Task: estimate the DFT-PBEsol result for the (100) surface of alpha-ThSi2-type LaSi2 (I41/amd) (10.7 Å film).
Answer: density of electronic states g(E) within roughly 0.2 eV on either side of the Fermi level 0.530 states/eV per atom

Q: What does DFT-PBEsol give for the (100) face of TaW$_{2}$Si$_{6}$ (C2/m) (15.8 Å film)?
A: The density of electronic states g(E) within roughly 0.2 eV on either side of the Fermi level is 0.432 states/eV per atom.

Q: What does DFT (LDA) give for the (10$\bar{1}$0) face of Nb$_{2}$CN (R$\bar{3}$m) (3.6 Å film)?
A: The density of electronic states g(E) within roughly 0.2 eV on either side of the Fermi level is 0.515 states/eV per atom.

Q: What does rev-vdW-DF2 give for GeBi$_{2}$SeTe$_{3}$ (R3m) (remark: doubtful: the k-mesh, or the interpolation on it, may be too coarse)?
A: The density of electronic states g(E) within roughly 0.2 eV on either side of the Fermi level is 0.227 states/eV per atom.